vdW-DF-cx run on Ca4In2O(001) surface in I4_1/amd, No. 141, 20.5 Å film finished: density of states within about 0.2 eV of the Fermi energy = 0.635 states/eV per atom
hybrid DFT (HSE06) run on Sr2MgBi2(110) surface in Cmc2_1, No. 36, 9.4 Å film finished: surface formation energy = 0.72 J/m2
DFT (r2SCAN) run on ordered Hf0.5Zr0.25Ti0.25Ir2Zn in Imm2, No. 44 finished: E_form = -0.72 eV per atom
DFT (PBEsol) run on BaZrN2(100) surface in P4/nmm, No. 129, 10.3 Å film finished: ionisation energy = 2.76 eV
DFT (LDA) run on Al3PAs2(010) surface in Imm2, No. 44, 6.0 Å film (remark: doubtful: it includes the strain energy of another functional's geometry) finished: surface formation energy = 0.99 J/m2
MS0 run on Hf2CSb in P6_3/mmc, No. 194, neutral hafnium vacancy defect, 32-atom cell finished: density of states within about 0.4 eV of the Fermi energy = 0.427 states/eV per atom
r²SCAN+rVV10 run on Fe2Al in I4/mmm, (100) surface, 7.2 Å film finished: net magnetization = 1.73 μ_B/atom
DFT (r2SCAN) run on Ti3NbAl2C2 in P3m1, No. 156, neutral niobium-on-titanium antisite defect (site 3 of 3), 32-atom cell, from the pure elements finished: E_f = 0.13 eV
hybrid DFT (HSE06) run on PtAg15 in P-6m2, No. 187, neutral silver vacancy defect (site 1 of 5), 32-atom cell finished: density of states within about 0.4 eV of the Fermi energy = 0.247 states/eV per atom
rMS-RPBEl run on epsilon-Fe5Al8 (remark: doubtful: it includes the strain energy of another functional's geometry) finished: E_form = -0.25 eV per atom
hybrid DFT (HSE06) run on ZrNi3Ge2 in P6_3/mmc, No. 194, neutral zirconium vacancy defect, 36-atom cell finished: density of states within about 0.4 eV of the Fermi energy = 0.449 states/eV per atom
MS0 run on Sc4Rh2CoZn in R-3m, Ti substituting for Sc (next to 1 Co, 4 Rh, 6 Sc and 3 Zn), 1 in 16 finished: density of states within about 0.4 eV of the Fermi energy = 0.499 states/eV per atom
hybrid DFT (HSE06) run on CsRbPdSe2(010) surface in Imm2, No. 44, 19.0 Å film finished: calculated minimum direct energy gap = 1.620 eV
DFT (r2SCAN) run on CaY2O2(100) surface in I4/mmm, No. 139, 9.7 Å film (remark: doubtful) finished: density of states within about 0.2 eV of the Fermi energy = 0.591 states/eV per atom
hybrid DFT (HSE06) run on Zr2PdSb3 in P-4m2, No. 115 finished: density of states within about 0.4 eV of the Fermi energy = 0.388 states/eV per atom
hybrid DFT (HSE06) run on MgZr, (001) film, about 10 Å thick ({100} on the underlying cubic axes), with Cd for the outermost Mg finished: calculated E_gap = 0.00 eV
DFT (r2SCAN) run on Zn2PbSnTe4 in P2/m, No. 10 finished: average volume per atom = 28.2 Å3/atom
DFT (PBEsol) run on scandium sesquitelluride (Sc2Te3) in R-3, No. 148 (remark: doubtful: the gap is so narrow that the bands may be inverted) finished: reciprocal of the direction-averaged inverse hole effective mass = 0.176 m₀
DFT (PBEsol) run on L12 MnPt3 in Pm-3m, No. 221, silicon dopant on a platinum site, 1 in 24 (remark: doubtful) finished: density of states within about 0.4 eV of the Fermi energy = 0.674 states/eV per atom
DFT (r2SCAN) run on WMoGeSi3 in P4mm, neutral Mo-on-W antisite, 24-atom cell finished: density of states within about 0.4 eV of the Fermi energy = 0.118 states/eV per atom
DFT (PBEsol) run on Be3ZnTeS3 in R3m, No. 160 finished: mean electronic dielectric constant ε_∞ = 6.272, isotropically averaged refractive index n(λ → ∞) = 2.504
hybrid DFT (HSE06) run on Ba5Zn4Cd2 in Amm2, No. 38 finished: density of states within about 0.4 eV of the Fermi energy = 0.725 states/eV per atom
vdW-DF-cx run on hexagonal barium dibromide(10-10) surface in P-62m, No. 189, 21.9 Å film (remark: doubtful: it includes the strain energy of another functional's geometry) finished: surface formation energy = 0.39 J/m2
r²SCAN+D4 run on Ba2SiO4 in P21/m, (010) surface, 8.5 Å film finished: CBM depth below vacuum = 1.39 eV